Computed values

We ran r2SCAN+rVV10 on the reaction Al(CH3COO)2* + F* + CH3COOH(g) → Al(CH3COO)3* + HF(g) at the added Al atom (originally bonded to 5 F) on α-AlF<sub>3</sub> (01-12) surface with one additional AlF<sub>3</sub> unit on it (1.92 nm² cell) (remark: not checked against measurements; a state is an ion pair, not a neutral adsorbed molecule; a state may be metastable) and found that its reaction energy of the ligand's uptake is 0.19 eV. When the fcc Ir(111) / ~10 Å melt-quenched Ti<sub>3</sub>SiN<sub>4</sub> / fcc Ir(111) junction (the lowest in energy of 3 small samples, listed from the bottom up, close-packed rows parallel, the two leads aligned) is calculated with PBEsol + SOC + Landauer transport (remark: the same calculation in r2SCAN missed its lab check on sharp joins of pure metals; a learned potential made the glass; the film has at least partly crystallized), the specific resistance is 9.86 fΩ m², the mean electron reflection probability is 94.7 % and the Landauer conductance per area is 0.09604 ×10¹⁵ S/m². We ran r2SCAN ΔSCF on the O atom (of those within 4 Å) whose 1s level changes most at an O vacancy holding one H (charge +1) in amorphous oxide of In and Zn in the atomic ratio 1:1 (remark: not checked against measurements; a learned potential made the glass; some sites aren't minima in HSE06; some sites include a lasting rearrangement of the glass) and found that its scatter (1σ) of the core-level O 1s binding-energy shift (over 21 sites) is 0.22 eV. We ran r2SCAN-D4/SMD//B3LYP-D4 on the aqueous cleavage of the W-O bond of WO2(OH)-OWO2OH (a cluster model of WO3) by acid hydrolysis with H3O⁺ (2 further explicit waters, etchant at 1 mol/L, hydrolysis) (remark: this method missed its lab check; the change with temperature is unreliable; rough, as its top isn't a saddle; the metal has fewer neighbors than in many solids, so may react far more easily than its film; the metal may hold too few waters; ωB97M-V's barriers on metals are below measured ones; forms with a further bridge, which can be much lower, were left out) and found that its log10 of the Eyring rate per bond in s⁻¹ (80 °C, 1 mol/L of etchant) is 8.2 and its log10 of the Eyring rate per bond in s⁻¹ (160 °C, 1 mol/L of etchant) is 7.4. When an O atom (neighbours In at 2.09 Å (which has 6 O), In at 2.20 Å (6 O), In at 2.23 Å (6 O), In at 2.53 Å (5 O); 2.5 Å from the defect) at an O vacancy holding two H (charge 0; as two H on metals; the missing O was bonded to 2 In and 1 Ga; nearest metals Ga at 2.0 Å, In at 2.0 Å, In at 2.2 Å, Ga at 3.2 Å and Ga at 3.4 Å) in amorphous InGaZnO_x (In/Ga/Zn molar ratio 3/2/1) is calculated with LAK ΔSCF on r2SCAN geometries (remark: not checked against measurements; a learned potential made the glass), the core-level O 1s binding-energy shift (relative to its element's mean in the defect-free film) is -0.74 eV. We ran HSE06 on r2SCAN geometries on an O atom (bonded to 2 In and 2 Zn; 2.89 Å from the defect) at an O vacancy holding two H (charge +2; as one H on metal and a hydroxyl; the missing O was bonded to 2 In and 2 Zn; nearest metals Zn at 1.8 Å, In at 2.4 Å, In at 2.4 Å, Zn at 2.8 Å and Zn at 3.6 Å) in amorphous oxide of In and Zn in the atomic ratio 1:5 (remark: such values missed their lab check; a learned potential made the glass) and found that its quadrupole coupling C_Q of ¹⁷O is 2.46 MHz. We ran HSE06 on r2SCAN+rVV10 geometries on h-BN-like BeO with 4.17% Zn substitution on the cation sublattice, layers constrained to be planar (stress-free, one quasi-random Be46Zn2O48 cell) (remark: not checked against measurements) and found that its energy relative to the wurtzite phase is 255.2 meV per formula unit. When the reaction Al(CH3)2Cl* → Al(CH3)2* + Cl* on Al/Co-terminated CoAl(110) precovered with 6.6 CO per nm² (0.91 nm² cell) is calculated with harmonic transition-state theory on RPBE//rev-vdW-DF2 (remark: may be too fast, as any rise to the separated fragments isn't counted; the reactant is unbound in this method, so this means little), the log10 of the forward rate constant in s⁻¹ (200 °C) is 4.2, the log10 of the forward rate constant in s⁻¹ (300 °C) is 5.6 and the log10 of the forward rate constant in s⁻¹ (400 °C) is 6.7. We ran harmonic transition-state theory on optB88-vdW//rev-vdW-DF2 on the reaction HCO* → CH* + O* on Si/Ti-terminated Ti5Si3(0001) (remark: the same calculation in rev-vdW-DF2 missed its lab check on barriers; the program warned about an electronic state) and found that its log10 of the forward rate constant in s⁻¹ (200 °C) is 9.6, its log10 of the forward rate constant in s⁻¹ (300 °C) is 10.2 and its log10 of the forward rate constant in s⁻¹ (400 °C) is 10.7. When Hf diffusion via vacancies in cubic RuAl in No. 221 (starting from Hf on Ru's site and a vacancy of Ru, whose lowest pair has Hf moved to Al's site) is calculated with r2SCAN (remark: this method missed its lab check; an upper bound), the activation energy of diffusion at a fixed vacancy concentration is 2.15 eV. When perovskite BaTiO3 with 2 La for Ba and 2 Ga for Ti in 8 formula units (one quasi-random cell, stress-free, space group Cm, pseudocubic axes a ≤ b ≤ c) is calculated with LDA (remark: not checked against measurements), the lattice constant a is 3.911 Å, the lattice constant b is 3.921 Å, the lattice constant c is 3.921 Å, the volume per formula unit is 60.13 Å³, the mean bond angle at the anions that join octahedra is 175.4 degrees and the largest deviation of a cell angle from 90° is 0.1 degrees. We ran HISS on a complex of a vacancy on the C sublattice and substitutional N on the C site in 4H-SiC (on the hexagonal site of C and the quasi-cubic site of C, net spin 0 μB at charge +3 and 1 μB at charge +2, in a metastable form at charge +2) (remark: the pair isn't bound at some charges; such barriers missed their lab check, and real ones can be far lower) and found that its Marcus capture barrier (electron capture at charge +3) is 0.88 eV, its classical capture barrier from the configuration-coordinate curves (hole capture at charge +2) is 0.29 eV and its Marcus capture barrier (hole capture at charge +2) is 0.29 eV. When initially clean InP(110) after adsorption of 10.9 Br atoms per nm² (1.47 nm² cell) is calculated with r2SCAN+rVV10 (remark: a rebuilt layer, which a real surface needn't reach), the mean Bader charge before the modification (lifted surface In bonded to 2 Br of the added atoms) is 0.87 e, the mean Bader charge after the modification (lifted surface In bonded to 2 Br of the added atoms) is 1.19 e, the mean length of the intact back bonds to P before the modification (lifted surface In bonded to 2 Br of the added atoms) is 2.509 Å and the mean length of the intact back bonds to P after the modification (lifted surface In bonded to 2 Br of the added atoms) is 2.589 Å. We ran r2SCAN+rVV10 on the reaction Se-Se + HCl → Se-Cl + H-Se of one molecule with one Se-Se bond in GeSe<sub>2</sub> in non-crystalline form (at one 2.34 Å bond picked for a low transition state and for a low product, with the attacked Se bonded to 1 Se and 1 Ge, and the leaving Se to 1 Se and 1 Ge at an angle of 101° to the bond) (remark: barely checked against measurements; a learned potential made the glass; other bonds change too; probably about 0.2 eV too low, to judge by coupled cluster on molecules; the highest of 2 saddles; the attacked bond doesn't fully break; counted from a lower form of the glass) and found that its transition-state energy (relative to the free gas and the empty glass) is 0.97 eV. When a Si-centred dangling bond with mixed Si₂Ge back-bonding near SiO<sub>2</sub> on Si-strained Si<sub>0.5</sub>Ge<sub>0.5</sub>(001) (0.8 Å into the Si0.5Ge0.5 from interface 2, total charge 0, reaction: Si-H + H2O → Si-OH + H2) is calculated with RPBE (remark: one path at one site in one model; not checked against measurements), the forward barrier is 1.11 eV, the reverse barrier is 1.31 eV and the reaction energy (final less initial state) is -0.21 eV. We ran RPBE on r2SCAN+rVV10 geometries on a shorted capacitor of wurtzite Al0.75Y0.25N (0001) between Zr(0001) electrodes (8 cation planes thick, ordered alloy with zigzag chains of the rarer cation, hcp Zr strained to fit the film, single domain) (remark: not checked against measurements; an interface reacted; a band edge is near the Fermi level in r2SCAN+rVV10, so carriers may spill into the film) and found that its out-of-plane electric field in the film (negative if it opposes the polarization) is 6.2 MV/cm. When a complex of an interstitial H atom and substitutional Zn on the Sn site in cassiterite (SnO<sub>2</sub>) (charge 0, spin 1/2, about C1 symmetry, nucleus: Zn with 4 O at 1.95 to 2.18 Å, part of the defect, 2.35 Å from the atom with the most spin) is calculated with r2SCAN on HSE06 geometries (remark: the isotropic part lacks core polarization), the isotropic ⁶⁷Zn hyperfine coupling a is -4.11 MHz and the axial ⁶⁷Zn hyperfine coupling b (A∥ = a + 2b) is 0.17 MHz. When a C atom (in C10H9Co2O4; bonded to C, and to 3 Ir of the surface) of reacted dicobalt hexacarbonyl tert-butylacetylene (split into C10H9Co2O4 (on Ir), 2 × CO (on Ir) and H (on Ir)) on pristine iridium (111) substrate (coverage 0.63 per nm²) is calculated with PBEsol ΔSCF on r2SCAN+rVV10 geometries (remark: its lab check passed, but had no case like this; other products may be lower), the core-level C 1s binding energy (from the Fermi level, calibrated to one measured line) is 284.37 eV. When R3m-structured InGaZnO<sub>4</sub> with 7.7×10²⁰ La atoms per cubic centimeter in place of 6.25% of its Zn atoms (crystal with Ga and Zn in separate layers, periodic array of neutral dopants, at the undoped r2SCAN lattice, no spin-orbit coupling) is calculated with TASK on r2SCAN geometries (remark: not checked against measurements), the number of free electrons per dopant is 1. When a complex of an interstitial F atom and substitutional Nb on the Zr site in baddeleyite (ZrO<sub>2</sub>) (charge +1, spin 1/2, about C1 symmetry, nucleus: Zr with 7 O at 2.07 to 2.29 Å and 1 F at 2.25 Å, 2.22 Å from the atom with the most spin) is calculated with DD-PBE0 on HSE06 geometries (remark: a lower, rearranged state exists), the quadrupole coupling eQVzz/h of ⁹¹Zr is 25.4 MHz and the net spin on the atom (in its Voronoi cell) is -0.003 electrons. When Y-doped polar orthorhombic HfO<sub>2</sub> (Pca2₁) with Y on 12.5% of cation sites and charge-compensating vacancies on 3.12% of O sites (clamped to the polar phase's (001) plane at -2% biaxial strain, in its own lowest orientation, one quasi-random Hf28Y4O62 cell) is calculated with HSE06 on r2SCAN+rVV10 geometries (remark: not checked against measurements), the theoretical band gap (counting any defect levels) is 5.4 eV. When Al on Si's site next to Si on N's site in β-Si3N4 in P63/m (on the N site with 3 Si neighbours at a mean 1.73 Å, net spin 1 μB at charge +1 and 0 μB at charge 0) is calculated with HSE06 + one-dimensional multiphonon theory (remark: one charge is never the lowest (negative U); the pair isn't bound at some charges; such values missed their lab check badly, and real capture can be far faster), the direct multiphonon capture cross-section at 300 K (hole capture at charge 0) is 1.2e-18 cm², the direct multiphonon capture cross-section at 150 K (hole capture at charge 0) is 1.2e-18 cm², the direct multiphonon capture cross-section at 450 K (hole capture at charge 0) is 1.5e-18 cm², the direct multiphonon capture coefficient at 300 K (hole capture at charge 0) is 1.4e-11 cm³/s and the activation energy of the capture cross-section near 300 K (hole capture at charge 0) is 0.01 eV. When the etch step *Ga + *SbH2 + HCl(g) → *Ga-Cl + SbH3(g) (HCl turning SbH2 into SbH3; once the site has reacted with 2 HCl) on clean GaSb(110) (1.58 nm² cell) is calculated with r2SCAN+rVV10 (remark: not checked against measurements; a higher saddle may lie on the way; the saddle covers only a later part of the step), the activation barrier (from the adsorbed state) is 0.67 eV and the transition-state energy (relative to the separated reactants) is 0.24 eV. We ran r2SCAN on a complex of substitutional B on the Ga site and substitutional B on the Ga site in GaN (charge +1, C1 symmetry, local vibrational mode: the 7th highest of 13 found about its light atoms, in a phonon gap) (remark: its lab check passed, but had no case like this; further local modes may be missing) and found that its harmonic wavenumber is 488 cm-1 and its harmonic wavenumber (¹⁰B in place of ¹¹B at both of the defect's B) is 492 cm-1.